Formula  Space group  System  Functional  Result
BiSbSeTe2  Cm  -  HSE06@PBE  calculated band-gap energy 0.24 eV
CdPb3S4(11-20) slab  R-3m, No. 166  t_film = 8.3 Å  PET-OMat-S (machine-learned potential)  surface energy 0.19 J/m2
ordered W0.5Mo0.5SSe  P-6m2, No. 187  molybdenum-site niobium, on 1 of 4 sublattice sites  PET-OMat-S+D3(BJ) (machine-learned potential)  energy of substitution -0.73 eV
rock-salt YN  Fm-3m, No. 225  -  WC  polycrystalline shear modulus in the Voigt-Reuss-Hill approximation 127.6 GPa; polycrystalline Young's modulus (Hill) 306.2 GPa; stiffness matrix element C11 344.6 GPa; stiffness matrix element C12 82.50 GPa; stiffness matrix element C44 125.4 GPa; polycrystalline Poisson's ratio ν (Hill average) 0.200